cubic ordered AlSb0.125As0.875 (F-43m), Zr atom occupying an Al lattice site (ZrAl), ordered alloy, 16e, As×4 at 2.48 Å on average / HSE06 hybrid DFT (remark: this method missed its lab check on levels) / zero-phonon energy for hole capture at a centre of charge 0 1.11 eV / E_rel (h⁺ capture at q = 0) 0.12 eV / mean phonon energy of the q → q + 1 hole-capture transition with q = 0 38 meV / lower bound on the Huang–Rhys factor S for hole capture in charge state 0 3.2 / classical nonradiative hole-trapping barrier (defect charge 0 before capture) 2.03 eV / Eem (radiative h⁺ capture, initial charge 0) 0.99 eV
ordered Hf0.5Zr0.5O2 (Cmmm), Pd interstitial defect (Pd_{i}) / HSE06 hybrid DFT (remark: a lower state may be missing; this method missed its lab check on levels) / zero-phonon line (ZPL) for electron capture at q = +2 2.76 eV / lattice relaxation energy for electron capture by the +2 charge state 1.50 eV / PL peak position for radiative electron capture by the +2 charge state 1.26 eV / spectral width of the emission at T = 300 K (e⁻ capture, initial q = +2) 0.81 eV
2H-MoSe2 (P63/mmc), interstitial Mn / HSE06 hybrid DFT (remark: a lower state may be missing; a less sure level; this method missed its lab check on levels) / zero-phonon energy for hole capture at a centre of charge +1 0.90 eV / E_rel (h⁺ capture at q = +1) 0.02 eV / Eem (radiative h⁺ capture, initial charge +1) 0.88 eV / emission linewidth at 300 K for hole capture by the +1 charge state 0.08 eV
cubic ordered Ga0.75Al0.25P (P-43m), Pb atom occupying a Ga lattice site (PbGa), chemically ordered alloy / r2SCAN with HSE06 band edges (remark: this method missed its lab check on levels) / zero-phonon energy for hole capture at a centre of charge 0 1.59 eV / E_rel (h⁺ capture at q = 0) 0.19 eV / mean phonon energy of the q → q + 1 hole-capture transition with q = 0 38 meV / lower bound on the Huang–Rhys factor S for hole capture in charge state 0 4.9 / classical nonradiative hole-trapping barrier (defect charge 0 before capture) 2.66 eV / emission linewidth at 300 K for hole capture by the 0 charge state 0.25 eV
α-GeSe, Pd atom occupying a Ge lattice site (PdGe) / HSE06 hybrid DFT / zero-phonon line (ZPL) for electron capture at q = 0 0.76 eV / lattice relaxation energy for electron capture by the 0 charge state 0.23 eV / average phonon energy for electron capture in charge state 0 21 meV / lower bound on the HR factor for electron capture at charge 0 10.6 / classical barrier for nonradiative electron capture in the 0 charge state 0.31 eV / PL peak position for radiative electron capture by the 0 charge state 0.53 eV
zinc-blende CdTe (F-43m), interstitial Ti / HSE06 hybrid DFT (remark: a lower state may be missing; this method missed its lab check on levels) / zero-phonon energy for hole capture at a centre of charge +1 1.17 eV / E_rel (h⁺ capture at q = +1) 0.21 eV / mean phonon energy of the q → q + 1 hole-capture transition with q = +1 15 meV / lower bound on the Huang–Rhys factor S for hole capture in charge state +1 13.7 / classical nonradiative hole-trapping barrier (defect charge +1 before capture) 1.10 eV / Eem (radiative h⁺ capture, initial charge +1) 0.96 eV
InAl3P4 (P-43m), Na on Al's site, an ordered alloy / HSE06 hybrid DFT / zero-phonon line (ZPL) for electron capture at q = -1 1.38 eV / lattice relaxation energy for electron capture by the -1 charge state 0.32 eV / average phonon energy for electron capture in charge state -1 33 meV / lower bound on the HR factor for electron capture at charge -1 9.6 / classical barrier for nonradiative electron capture in the -1 charge state 0.87 eV / PL peak position for radiative electron capture by the -1 charge state 1.06 eV
2H-MoTe2 (P63/mmc), Ca atom occupying a Mo lattice site (CaMo) / r2SCAN+rVV10 with HSE06 band edges / zero-phonon energy for hole capture at a centre of charge -2 0.86 eV / E_rel (h⁺ capture at q = -2) 0.04 eV / emission linewidth at 300 K for hole capture by the -2 charge state 0.11 eV
orthorhombic C1 N4 Si2 (Aea2), Cr atom occupying a C lattice site (CrC) / HSE06 hybrid DFT (remark: this method missed its lab check on levels) / zero-phonon energy for hole capture at a centre of charge -1 3.58 eV / E_rel (h⁺ capture at q = -1) 1.09 eV / mean phonon energy of the q → q + 1 hole-capture transition with q = -1 80 meV / lower bound on the Huang–Rhys factor S for hole capture in charge state -1 13.7 / classical nonradiative hole-trapping barrier (defect charge -1 before capture) 1.42 eV / Eem (radiative h⁺ capture, initial charge -1) 2.49 eV
ZrSiO4 (I41/amd), Ba on Si's site / r2SCAN with HSE06 band edges + a polaron self-interaction correction (remark: a charge may not be stable) / zero-phonon line (ZPL) for electron capture at q = -1 3.51 eV / lattice relaxation energy for electron capture by the -1 charge state 1.22 eV / average phonon energy for electron capture in charge state -1 62 meV / lower bound on the HR factor for electron capture at charge -1 19.5 / classical barrier for nonradiative electron capture in the -1 charge state 1.07 eV / spectral width of the emission at T = 300 K (e⁻ capture, initial q = -1) 0.71 eV
wurtzite CdS, Ir atom occupying a Cd lattice site (IrCd) / DD-RSH-CAM / zero-phonon line (ZPL) for electron capture at q = +1 1.69 eV / lattice relaxation energy for electron capture by the +1 charge state 0.50 eV / average phonon energy for electron capture in charge state +1 34 meV / lower bound on the HR factor for electron capture at charge +1 14.8 / classical barrier for nonradiative electron capture in the +1 charge state 0.72 eV / PL peak position for radiative electron capture by the +1 charge state 1.20 eV
tetragonal perovskite BaTiO3, vanadium atom occupying a Ti lattice site / r2SCAN with HSE06 band edges (remark: the perfect host is probably unstable at 0 K; this method missed its lab check on levels) / zero-phonon energy for hole capture at a centre of charge 0 2.30 eV / E_rel (h⁺ capture at q = 0) 1.00 eV / mean phonon energy of the q → q + 1 hole-capture transition with q = 0 70 meV / lower bound on the Huang–Rhys factor S for hole capture in charge state 0 14.2 / classical nonradiative hole-trapping barrier (defect charge 0 before capture) 0.42 eV / emission linewidth at 300 K for hole capture by the 0 charge state 0.67 eV
luzonite Ga0.75Al0.25As, Ti interstitial defect (Ti_{i}), chemically ordered alloy / HSE06 hybrid DFT (remark: a lower state may be missing; this method missed its lab check on levels) / zero-phonon line (ZPL) for electron capture at q = +2 1.05 eV / lattice relaxation energy for electron capture by the +2 charge state 0.12 eV / average phonon energy for electron capture in charge state +2 27 meV / lower bound on the HR factor for electron capture at charge +2 4.5 / classical barrier for nonradiative electron capture in the +2 charge state 1.74 eV / PL peak position for radiative electron capture by the +2 charge state 0.92 eV
zinc-blende AlP, Pd atom occupying an Al lattice site (PdAl) / HSE06 hybrid DFT / zero-phonon line (ZPL) for electron capture at q = 0 1.21 eV / lattice relaxation energy for electron capture by the 0 charge state 0.19 eV / average phonon energy for electron capture in charge state 0 44 meV / lower bound on the HR factor for electron capture at charge 0 4.4 / classical barrier for nonradiative electron capture in the 0 charge state 1.33 eV / PL peak position for radiative electron capture by the 0 charge state 1.01 eV
α-AlF3 (R-3c), interstitial Ar / HSE06 hybrid DFT (remark: a lower state may be missing; the carriers may be the host's own; a charge may not be stable; this method missed its lab check on levels) / zero-phonon line (ZPL) for electron capture at q = +1 9.39 eV / lattice relaxation energy for electron capture by the +1 charge state 2.09 eV / average phonon energy for electron capture in charge state +1 67 meV / lower bound on the HR factor for electron capture at charge +1 31.1 / classical barrier for nonradiative electron capture in the +1 charge state 6.36 eV / PL peak position for radiative electron capture by the +1 charge state 7.29 eV
3R-MoS2 (R3m), Ba on Mo's site / HSE06 hybrid DFT / zero-phonon energy for hole capture at a centre of charge -2 0.91 eV / E_rel (h⁺ capture at q = -2) 0.05 eV / Eem (radiative h⁺ capture, initial charge -2) 0.86 eV / emission linewidth at 300 K for hole capture by the -2 charge state 0.12 eV
orthorhombic ordered Mg0.5Zn0.5O (Pmc21), Au atom occupying a Zn lattice site (AuZn), chemically ordered alloy / HSE06 hybrid DFT / zero-phonon energy for hole capture at a centre of charge -1 2.15 eV / E_rel (h⁺ capture at q = -1) 0.85 eV / mean phonon energy of the q → q + 1 hole-capture transition with q = -1 47 meV / classical nonradiative hole-trapping barrier (defect charge -1 before capture) 0.49 eV / Eem (radiative h⁺ capture, initial charge -1) 1.29 eV / emission linewidth at 300 K for hole capture by the -1 charge state 0.56 eV
YAG (Y3Al5O12) (Ia-3d), Re on Al's site, on the 16a site with 6 O neighbours at a mean 1.92 Å / r2SCAN with HSE06 band edges / zero-phonon line (ZPL) for electron capture at q = +2 4.05 eV / lattice relaxation energy for electron capture by the +2 charge state 0.96 eV / average phonon energy for electron capture in charge state +2 89 meV / lower bound on the HR factor for electron capture at charge +2 10.7 / classical barrier for nonradiative electron capture in the +2 charge state 2.50 eV / spectral width of the emission at T = 300 K (e⁻ capture, initial q = +2) 0.71 eV
α-As2Te3, Pd atom occupying an As lattice site (PdAs), 4i Wyckoff site, 6 Te neighbours, mean distance 2.87 Å / r2SCAN+rVV10 with HSE06 band edges (remark: this method missed its lab check on levels) / zero-phonon energy for hole capture at a centre of charge 0 0.52 eV / E_rel (h⁺ capture at q = 0) 0.14 eV / mean phonon energy of the q → q + 1 hole-capture transition with q = 0 13 meV / lower bound on the Huang–Rhys factor S for hole capture in charge state 0 11.2 / classical nonradiative hole-trapping barrier (defect charge 0 before capture) 0.26 eV / emission linewidth at 300 K for hole capture by the 0 charge state 0.20 eV
triclinic ordered GeSe0.25S0.75 (P-1), O interstitial defect (O_{i}), chemically ordered alloy / r2SCAN+rVV10 with HSE06 band edges (remark: a lower state may be missing) / zero-phonon line (ZPL) for electron capture at q = -1 0.96 eV / lattice relaxation energy for electron capture by the -1 charge state 0.79 eV
zinc-blende ZnS, Ti atom occupying a Zn lattice site (TiZn) / r2SCAN with HSE06 band edges (remark: this method missed its lab check on levels) / zero-phonon energy for hole capture at a centre of charge 0 1.95 eV / E_rel (h⁺ capture at q = 0) 0.39 eV / mean phonon energy of the q → q + 1 hole-capture transition with q = 0 36 meV / lower bound on the Huang–Rhys factor S for hole capture in charge state 0 10.8 / classical nonradiative hole-trapping barrier (defect charge 0 before capture) 1.54 eV / emission linewidth at 300 K for hole capture by the 0 charge state 0.36 eV
tetragonal ordered In0.5Al0.5P (P-4m2), Pb atom occupying an Al lattice site (PbAl) / DD-RSH-CAM (remark: this method missed its lab check on levels) / zero-phonon energy for hole capture at a centre of charge 0 1.56 eV / E_rel (h⁺ capture at q = 0) 0.28 eV / mean phonon energy of the q → q + 1 hole-capture transition with q = 0 35 meV / lower bound on the Huang–Rhys factor S for hole capture in charge state 0 7.9 / classical nonradiative hole-trapping barrier (defect charge 0 before capture) 1.49 eV / Eem (radiative h⁺ capture, initial charge 0) 1.28 eV
rhombohedral LiNbO3 (R3c), Pd atom occupying a Nb lattice site (PdNb) / r2SCAN with HSE06 band edges (remark: a charge may not be stable) / zero-phonon energy for hole capture at a centre of charge -2 3.16 eV / E_rel (h⁺ capture at q = -2) 0.93 eV / mean phonon energy of the q → q + 1 hole-capture transition with q = -2 77 meV / lower bound on the Huang–Rhys factor S for hole capture in charge state -2 12.0 / classical nonradiative hole-trapping barrier (defect charge -2 before capture) 1.34 eV / emission linewidth at 300 K for hole capture by the -2 charge state 0.66 eV
γ-InSe (R3m), C interstitial defect (C_{i}) / DD-RSH-CAM (remark: a lower state may be missing; this method missed its lab check on levels) / zero-phonon energy for hole capture at a centre of charge -1 0.75 eV / E_rel (h⁺ capture at q = -1) 0.34 eV / Eem (radiative h⁺ capture, initial charge -1) 0.42 eV
MgZn3Se4 (P-43m), Rh on Mg's site, an ordered alloy / HSE06 hybrid DFT / zero-phonon energy for hole capture at a centre of charge -1 2.07 eV / E_rel (h⁺ capture at q = -1) 0.37 eV / mean phonon energy of the q → q + 1 hole-capture transition with q = -1 18 meV / lower bound on the Huang–Rhys factor S for hole capture in charge state -1 20.7 / classical nonradiative hole-trapping barrier (defect charge -1 before capture) 1.95 eV / Eem (radiative h⁺ capture, initial charge -1) 1.70 eV
YAl3N4 (Cm), Pd on Y's site, an ordered alloy / DD-RSH-CAM / zero-phonon energy for hole capture at a centre of charge -1 2.22 eV / E_rel (h⁺ capture at q = -1) 0.52 eV / mean phonon energy of the q → q + 1 hole-capture transition with q = -1 72 meV / lower bound on the Huang–Rhys factor S for hole capture in charge state -1 7.1 / classical nonradiative hole-trapping barrier (defect charge -1 before capture) 1.41 eV / Eem (radiative h⁺ capture, initial charge -1) 1.70 eV
ordered inverse spinel Zn2SnO4 (P4122), Na atom occupying a Sn lattice site (NaSn) / HSE06 hybrid DFT / zero-phonon energy for hole capture at a centre of charge -1 1.78 eV
rock-salt PbSe, Nb atom occupying a Pb lattice site (NbPb) / r2SCAN+rVV10 with HSE06 band edges (remark: this method missed its lab check on levels) / zero-phonon energy for hole capture at a centre of charge +2 0.50 eV / E_rel (h⁺ capture at q = +2) 0.20 eV / mean phonon energy of the q → q + 1 hole-capture transition with q = +2 19 meV / lower bound on the Huang–Rhys factor S for hole capture in charge state +2 10.4 / classical nonradiative hole-trapping barrier (defect charge +2 before capture) 0.12 eV / emission linewidth at 300 K for hole capture by the +2 charge state 0.24 eV
cubic ordered ZnSe0.25S0.75 (P-43m), Bi atom occupying a Se lattice site (BiSe), chemically ordered alloy / HSE06 hybrid DFT (remark: not checked against measurements) / zero-phonon energy for hole capture at a centre of charge -1 1.53 eV / E_rel (h⁺ capture at q = -1) 0.45 eV / mean phonon energy of the q → q + 1 hole-capture transition with q = -1 27 meV / lower bound on the Huang–Rhys factor S for hole capture in charge state -1 16.5 / classical nonradiative hole-trapping barrier (defect charge -1 before capture) 0.64 eV / Eem (radiative h⁺ capture, initial charge -1) 1.07 eV
1T-HfS2 (P-3m1), interstitial Au / r2SCAN+rVV10 with HSE06 band edges (remark: a lower state may be missing; a charge may not be stable) / zero-phonon line (ZPL) for electron capture at q = +2 1.32 eV / lattice relaxation energy for electron capture by the +2 charge state 0.35 eV / average phonon energy for electron capture in charge state +2 28 meV / classical barrier for nonradiative electron capture in the +2 charge state 0.67 eV / spectral width of the emission at T = 300 K (e⁻ capture, initial q = +2) 0.33 eV
rhombohedral LaAlO3 (R-3c), W atom occupying an Al lattice site (WAl) / r2SCAN with HSE06 band edges / zero-phonon energy for hole capture at a centre of charge +2 3.01 eV / E_rel (h⁺ capture at q = +2) 0.92 eV / mean phonon energy of the q → q + 1 hole-capture transition with q = +2 86 meV / lower bound on the Huang–Rhys factor S for hole capture in charge state +2 10.8 / classical nonradiative hole-trapping barrier (defect charge +2 before capture) 1.18 eV / emission linewidth at 300 K for hole capture by the +2 charge state 0.69 eV
cubic ordered Mg0.75Cd0.25Te (P-43m), Ru atom occupying a Mg lattice site (RuMg), chemically ordered alloy / HSE06 hybrid DFT / zero-phonon energy for hole capture at a centre of charge -1 1.72 eV / E_rel (h⁺ capture at q = -1) 0.17 eV / Eem (radiative h⁺ capture, initial charge -1) 1.55 eV / emission linewidth at 300 K for hole capture by the -1 charge state 0.22 eV